Simulation summary

Crystal & Case & Theory & Remark & Result \\
\hline
interstitial carbon impurity at a Σ5 [001](310) symmetric tilt boundary in RuAl (CsCl structure) & 3.55 solutes per nm² of boundary & r2SCAN + Landauer transport & this method missed its lab check on pure metals' clean boundaries; the solute changed the boundary's structure; may not be converged & segregation-induced change in GB specific resistance -0.32 fΩ m²; area-normalized resistance 2.08 fΩ m²; mean electron reflection probability 73.0 %; area-normalised Landauer conductance, G/A 0.3519 ×10¹⁵ S/m² \\
Al at the Σ5 (210)[001] symmetric tilt grain boundary in fcc Ir & substituting for Ir, 6.05 solute atoms per nm² & PBEsol + SOC + Landauer transport & the same calculation in r2SCAN missed its lab check on pure metals' clean boundaries; may not be converged & segregation-induced change in GB specific resistance 0.522 fΩ m²; area-normalized resistance 1.02 fΩ m²; mean electron reflection probability 66.6 %; area-normalised Landauer conductance, G/A 0.6541 ×10¹⁵ S/m² \\
Ti at the Σ9 (221)[1-10] symmetric tilt grain boundary in fcc Cu & substituting for Cu, 5.21 solute atoms per nm² & LAK + Landauer transport & the same calculation in r2SCAN missed its lab check on pure metals' clean boundaries; the solute changed the boundary's structure; may not be converged & segregation-induced change in GB specific resistance 0.321 fΩ m²; area-normalized resistance 0.576 fΩ m²; mean electron reflection probability 39.6 %; area-normalised Landauer conductance, G/A 0.6881 ×10¹⁵ S/m² \\
interstitial oxygen in the asymmetric (2 -3 5)/(-1 0 -1) boundary with 104° misorientation in MnP-structured NiSi & site ranked 141 of 156 by stability with a machine-learned interatomic potential (1 = most stable), 0.79 solute atoms/nm² & PBEsol + Landauer transport & the same calculation in r2SCAN missed its lab check on pure metals' clean boundaries; may depend on the cell's size; may not be converged & segregation-induced change in GB specific resistance 0.060 fΩ m²; area-normalized resistance 1.91 fΩ m²; R̄ (incident from (2 -3 5) grain) 51.8 %; R̄ (incident from (-1 0 -1) grain) 55.5 %; area-normalised Landauer conductance, G/A 0.2814 ×10¹⁵ S/m² \\
fluorine as an impurity at the asymmetrical 70° (10 -6 -4 1)//(8 -6 -2 -9) boundary in h.c.p. ruthenium & lowest-energy decoration found, 1.99 solute atoms per nm² & r2SCAN + Landauer transport & this method missed its lab check on pure metals' clean boundaries; the solute changed the boundary's structure & segregation-induced change in GB specific resistance 0.179 fΩ m²; area-normalized resistance 0.939 fΩ m²; R̄ (incident from (10 -6 -4 1) grain) 57.1 %; R̄ (incident from (8 -6 -2 -9) grain) 62.3 %; area-normalised Landauer conductance, G/A 0.6360 ×10¹⁵ S/m² \\
interstitial C atom at the asymmetric Σ75 interface joining (3 -4 0) and (2 -11 10) faces of fcc Rh grains, 52.2° misorientation & site ranked 17 of 141 by stability with a machine-learned interatomic potential (1 = most stable), 0.92 solute atoms/nm² & LAK + Landauer transport & the same calculation in r2SCAN missed its lab check on pure metals' clean boundaries & segregation-induced change in GB specific resistance 0.010 fΩ m²; area-normalized resistance 0.412 fΩ m²; R̄ (incident from (3 -4 0) grain) 49.3 %; R̄ (incident from (2 -11 10) grain) 48.9 %; area-normalised Landauer conductance, G/A 1.192 ×10¹⁵ S/m² \\
P_Al substitution at the Σ3 (112)[1-10] STGB in CsCl-type NiAl & 1.24 solutes per nm² of boundary & LAK + Landauer transport & the same calculation in r2SCAN missed its lab check on pure metals' clean boundaries; may not be converged & segregation-induced change in GB specific resistance 0.072 fΩ m²; area-normalized resistance 0.378 fΩ m²; mean electron reflection probability 28.3 %; area-normalised Landauer conductance, G/A 0.7497 ×10¹⁵ S/m² \\
substitutional W on Al sites at the θ-CuAl$_2$ (101)[010] symmetric tilt boundary & 1.08 solutes per nm² of boundary & PBEsol + Landauer transport & the same calculation in r2SCAN missed its lab check on pure metals' clean boundaries; a lower structure of the clean boundary exists; may not be converged & segregation-induced change in GB specific resistance 0.166 fΩ m²; area-normalized resistance 0.803 fΩ m²; mean electron reflection probability 44.8 %; area-normalised Landauer conductance, G/A 0.5583 ×10¹⁵ S/m² \\
Ta at the Σ7(321)[-111] symmetric tilt GB in bcc Mo & substituted for Mo, areal solute concentration 1.08 atoms/nm² & PBEsol + Landauer transport & the same calculation in r2SCAN missed its lab check on pure metals' clean boundaries; may not be converged & segregation-induced change in GB specific resistance 0.027 fΩ m²; area-normalized resistance 0.765 fΩ m²; mean electron reflection probability 48.6 %; area-normalised Landauer conductance, G/A 0.6345 ×10¹⁵ S/m² \\
Σ11 (113)[1-10] symmetric tilt grain boundary of CaF2-structured CoSi$_2$ with substitutional Cu on Co sites & 2.13 solutes per nm² of boundary & LAK + Landauer transport & the same calculation in r2SCAN missed its lab check on pure metals' clean boundaries; the solute hardly binds there; the solute's site lies off the boundary plane; may not be converged & segregation-induced change in GB specific resistance -0.31 fΩ m²; area-normalized resistance 1.76 fΩ m²; mean electron reflection probability 58.3 %; area-normalised Landauer conductance, G/A 0.3317 ×10¹⁵ S/m² \\
Ta substituting for Ti at the (011) twin boundary in C54 TiSi2 & 0.88 solute atoms per nm², with a the shortest axis and c the longest & r2SCAN + Landauer transport & this method missed its lab check on pure metals' clean boundaries; the solute hardly binds there; the solute's site lies off the boundary plane; may not be converged & segregation-induced change in GB specific resistance 0.051 fΩ m²; area-normalized resistance 0.877 fΩ m²; mean electron reflection probability 34.9 %; area-normalised Landauer conductance, G/A 0.3981 ×10¹⁵ S/m² \\
Ti substituting for Al at the Σ5 (210)[001] symmetric tilt grain boundary in L12 Al3Sc & 0.89 solute atoms per nm² & LDA + Landauer transport & the same calculation in r2SCAN missed its lab check on pure metals' clean boundaries; what a magnetic solute adds depends strongly on the functional; the functionals differ on the solute's moment; may not be converged; its magnetic state is unsure & segregation-induced change in GB specific resistance 0.48 fΩ m²; area-normalized resistance 1.97 fΩ m²; mean electron reflection probability 53.2 %; area-normalised Landauer conductance, G/A 0.2702 ×10¹⁵ S/m² \\